Calculated properties

compound & symmetry & case & theory & remark & E$_{surf}$ [J/m^2] & experimental value \\
\hline
B$_{2}$NP(11-20) surface & R3m & 5.8 Å thick film & PET-OMAD-S (machine-learned potential) & - & 0.4 & - \\
IrSbTe(100) surface & Pca2$_{1}$ & 12.8 Å thick film & PBE & doubtful: it includes the strain energy of another functional's geometry & 1.0 & - \\
yttrium(III) oxide(010) surface & Pbcn & 5.8 Å thick film & LDA & doubtful: it includes the strain energy of another functional's geometry & 1.7 & Y2O3 (cubic, Ia-3): mean surface energy 1.66 J/m² (surface enthalpy) \\
GdPd3 & Pm-3m & (111) surface, 9.4 Å film & MACE-MPA-0 (machine-learned potential) & - & 1.3 & - \\
hexagonal close-packed metallic lithium(0001) surface & - & 12.7 Å thick film & rSCAN & - & 0.5 & - \\
In2GaSb2As & Cm & (010) surface, 6.7 Å film & PBE & - & 0.4 & - \\
Al$_{8}$TiTa(110) surface & P2/m & 10.2 Å thick film & CHGNet 0.3.0 (machine-learned potential) & - & 0.9 & - \\
GeSnC2 & R3m & (11-20) surface, 5.1 Å film & PET-MAD-S 1.6 (machine-learned potential) & - & 0.8 & - \\